Calculated properties

InSb<sub>3</sub>N<sub>2</sub>As<sub>2</sub> (P3m1) by r2SCAN -> crystal density 5.073 g/cm3, mean NN distance 2.388 Å, unit cell dimension a 3.629 Å, avg. 1NN shell distance (Sb site) 2.381 Å
ReB<sub>2</sub> (R-3m), biaxially strained by +1.6% in the (10-10) plane by r2SCAN (remark: without LO-TO splitting) -> maximum zone-center phonon frequency (no LO-TO splitting) 857 cm-1
ordered Mg<sub>0.5</sub>Cd<sub>0.5</sub>CoO<sub>2</sub> (R3m) by r2SCAN+rVV10 (remark: not the ground state) -> density of states within about 0.2 eV of the Fermi energy 0.258 states/eV per atom, electron spin polarization in an energy window around E<sub>F</sub> -94.09 %, highest spin magnetic moment among all atomic sites 2.524 Bohr magnetons
Cs<sub>2</sub>ZnF<sub>5</sub> (P4/mmm), biaxially strained by -1% in the (001) plane by r2SCAN -> lattice strain perpendicular to the (001) planes 0.751 %